| Compound | Symmetry | Case | Method | Mean outward shift of the defect site's first shell of neighbours [Å] | Largest shift of a host atom [Å] |
|---|---|---|---|---|---|
| TaNbCN | P3m1 | neutral Nb vacancy, 36-atom cell | DFT (PBEsol) | 0.124 | 0.164 |
| Sn3ZnO4 | P-1 | neutral Sn vacancy (site 3 of 3), 32-atom cell | PBE+D3(BJ) | 0.169 | 0.637 |
| CdBe₄SSe₄ | Imm2 | neutral missing Be atom (next to 4 Se), 30-atom supercell | DFT (PBE) | 0.033 | 0.178 |
| Mg₁₄ZnAl | Amm2 | neutral missing Mg atom (site 3 of 7), 32-atom supercell | DFT (PBE) | -0.037 | 0.335 |